Computed values

| Compound | Space group | System | Method | Remark | Result |
|---|---|---|---|---|---|
| Sc2TiO5 | Cmcm | temperature: 300 | Boltzmann equation in r2SCAN | - | mean lattice thermal conductivity at 300 K by the Boltzmann equation in r2SCAN 9.25 W/(m K); lattice thermal conductivity in r2SCAN at 300 K in the worst direction 8.32 W/(m K); ratio of the lattice thermal conductivity in r2SCAN at 300 K in the best direction to that in the worst 1.18; mean width of the phonons, as a share of their frequency, in r2SCAN at 300 K 2.5 %; share of the lattice thermal conductivity that is tunnelling between modes at 300 K by the Boltzmann equation in r2SCAN 7.54 % |
| K2CdO2 | Pbcn | - | r2SCAN | - | electron-phonon coupling λ with 0.05 electrons per atom in r2SCAN 0.197; logarithmic mean energy of the phonons that couple with 0.05 electrons per atom in r2SCAN 23.8 meV; superconducting temperature by anisotropic theory with 0.05 electrons per atom in r2SCAN 0.0 K; superconducting temperature with 0.05 electrons per atom in r2SCAN 0.0 K |
| CuCrTeO6 | No. 102 | temperature: 300 | Boltzmann equation in the hybrid HSE06 | without scattering by spins | mean lattice thermal conductivity at 300 K by the Boltzmann equation in HSE06 29.16 W/(m K); lattice thermal conductivity in its worst direction at 300 K by the Boltzmann equation in HSE06 26.82 W/(m K); ratio of the best direction's lattice thermal conductivity to the worst's at 300 K by the Boltzmann equation in HSE06 1.26 |
| Th2NiC2 | No. 139 | - | PBEsol with the coupling to phonons | - | Sommerfeld coefficient γ 4.73 mJ/(mol K²) |
| K5Bi2Sb2 | C2/m | wavelength: 633, thickness: 10 | r2SCAN | - | least plasma energy over polarisations 0.44 eV; ratio of the second-greatest to the greatest of the three principal plasma energies 0.39; width of the clear window above the lowest plasmon 0.56 eV; reflectance at 633 nm 27 %; plasmonic quality −ε1/ε2 at 633 nm 0.00; lightness L* 59 |
| Al4C3 | No. 186 | - | Boltzmann equation in the hybrid HSE06 | - | share of the lattice thermal conductivity that is tunnelling between modes at 300 K by the Boltzmann equation in HSE06 1.64 %; ratio of the best direction's lattice thermal conductivity to the worst's at 300 K by the Boltzmann equation in HSE06 1.27; lattice thermal conductivity in its worst direction at 300 K by the Boltzmann equation in HSE06 18.29 W/(m K); mean width of the phonons, as a share of their frequency, at 300 K by the Boltzmann equation in HSE06 1.15 %; mean lattice thermal conductivity in HSE06 at 300 K 21.6 W/(m K) |
| Ce6PaO12 | No. 148 | - | r2SCAN | - | volume 15.9 Å³/atom |
| Fe2MnGe | Fm-3m | - | r2SCAN | - | shear modulus 63 GPa; Young's modulus 163 GPa |
| NaVO2F2 | No. 13 | - | HSE06 | - | calculated band gap 4.62 eV |
| MgSnP2 | I-42d | - | r2SCAN+rVV10 | - | lattice thermal conductivity along a at 300 K by the Boltzmann equation in r2SCAN 17.86 W/(m K); lattice thermal conductivity along b at 300 K by the Boltzmann equation in r2SCAN 17.86 W/(m K); lattice thermal conductivity along c at 300 K by the Boltzmann equation in r2SCAN 20.34 W/(m K); free path beyond which half of the heat is carried at 300 K by the Boltzmann equation in r2SCAN 240.0 nm; mean lattice thermal conductivity with one isotope of each element at 300 K by the Boltzmann equation in r2SCAN 19.71 W/(m K); share of the heat-carrying phonons' scattering that is by four-phonon collisions at 300 K by the Boltzmann equation in r2SCAN 8.3 % |
| CuInTeS | No. 9 | temperature: 300 | HSE06 | - | lattice thermal conductivity in its best direction at 300 K by the Boltzmann equation in HSE06 6.33 W/(m K); mean lattice thermal conductivity with one isotope of each element at 300 K by the Boltzmann equation in HSE06 5.57 W/(m K); share of the heat-carrying phonons' scattering that is by four-phonon collisions in HSE06 at 300 K 15 %; free path beyond which half of the heat is carried at 300 K by the Boltzmann equation in HSE06 110.9 nm; lattice thermal conductivity along a at 300 K by the Boltzmann equation in HSE06 5.37 W/(m K); lattice thermal conductivity along b at 300 K by the Boltzmann equation in HSE06 4.86 W/(m K) |
| beta-Zn2P2O7(110) slab | - | - | r2SCAN | - | surface energy 0.45 J/m2 |
| YbH2 | No. 62 | - | Boltzmann equation in r2SCAN | - | share of the lattice thermal conductivity that is tunnelling between modes in r2SCAN at 300 K 1.14 %; ratio of the best direction's lattice thermal conductivity to the worst's at 300 K by the Boltzmann equation in r2SCAN 1.17; lattice thermal conductivity in its worst direction at 300 K by the Boltzmann equation in r2SCAN 8.87 W/(m K); mean width of the phonons, as a share of their frequency, in r2SCAN at 300 K 3.4 %; mean lattice thermal conductivity at 300 K by the Boltzmann equation in r2SCAN 9.54 W/(m K) |
| Na3Cu2FeO6 | No. 12 | - | r2SCAN+U | - | energy of formation -1.33 eV/atom |
| Ho2TeSe2 | Immm | - | HSE06 | 4f levels left out | calculated band gap 2.14 eV |
| In2AlP3 | Cc | temperature: 300 | Boltzmann equation in PET-MAD, on a structure that the potential relaxed and DFT didn't | - | mean lattice thermal conductivity at 300 K by the Boltzmann equation in a learned potential 22.02 W/(m K); lattice thermal conductivity in its best direction at 300 K by the Boltzmann equation in a learned potential 24.12 W/(m K); lattice thermal conductivity in its worst direction at 300 K by the Boltzmann equation in a learned potential 19.05 W/(m K); ratio of the best direction's lattice thermal conductivity to the worst's at 300 K by the Boltzmann equation in a learned potential 1.27; mean lattice thermal conductivity with one isotope of each element at 300 K by the Boltzmann equation in a learned potential 22.07 W/(m K); mean width of the phonons, as a share of their frequency, at 300 K by the Boltzmann equation in a learned potential 0.63 % |